DFT-r2SCAN run on merwinite (tricalcium magnesium disilicate), (101) surface, Ca termination above Ca2O2, from the bulk band edges finished: electron affinity = -0.6 eV
DFT-r2SCAN run on RbZn4(BO3)3 (P2/c), (001) surface, ending in half a plane of RbBO over O, from the bulk band edges finished: electron affinity = 2.1 eV
DFT-r2SCAN run on SrNdCuS3 (001) surface (Pnma, no. 62), Sr termination above S, from the bulk band edges (remark: 4f levels left out) finished: electron affinity = 1.7 eV
DFT-r2SCAN run on magnesium silicon diphosphide (110) surface (Pna21, no. 33), MgP termination above Mg, from the bulk band edges finished: electron affinity = 3.3 eV
DFT-HSE06 run on Ba2CaC6O6N6 (R-3), (01-12) surface, ending in O (out of BaO) over Ba (out of BaO) and C, from the bulk band edges finished: electron affinity = 1.1 eV
DFT-HSE06 run on Ag2Al2TeS3 (20-1) surface (C2, no. 5), S termination above Al, from the bulk band edges finished: electron affinity = 3.9 eV
DFT-r2SCAN run on ScFe2Si2 (110) surface (Pbcm, no. 57), Si termination above Fe, from the bulk band edges finished: electron affinity = 3.5 eV
DFT-r2SCAN run on SrMg2O3 (001) surface (Immm, no. 71), SrO termination above Mg, from the bulk band edges finished: electron affinity = 0.0 eV
DFT-r2SCAN run on K2CdPb (001) surface (Cmcm, no. 63), K2Pb termination above Cd, from the bulk band edges finished: electron affinity = 2.7 eV
DFT-HSE06 run on Y4GeO8 (010) surface (Pnma, no. 62), O termination above O, Y and Y2GeO4, from the bulk band edges finished: electron affinity = 1.5 eV
DFT-HSE06 run on sodalite-type Mg4P6N12S (110) surface, a half-occupied layer of P termination above 2 N, from the bulk band edges finished: electron affinity = 1.3 eV
DFT-HSE06 run on DyBi2O4Br (P4/mmm), (102) surface, ending in O over O and Bi, from the bulk band edges (remark: 4f levels left out) finished: electron affinity = 4.0 eV
DFT-HSE06 run on barium tritelluride (100) surface (P-421m, no. 113), Te termination above BaTe, from the bulk band edges finished: electron affinity = 4.2 eV
DFT-HSE06 run on C7H9Cl4Hg2NO (P-1), (010) surface, ending in Hg over Cl, from the bulk band edges finished: electron affinity = 3.8 eV
DFT-HSE06 run on Ga3AlN4 (011) surface (Pm, no. 6), GaAlN2 termination above Ga2N2, from the bulk band edges finished: electron affinity = 2.7 eV
DFT-r2SCAN run on Ba2CePtO6 (100) surface (Fm-3m, no. 225), O termination above 2 Ba, from the bulk band edges finished: electron affinity = 1.6 eV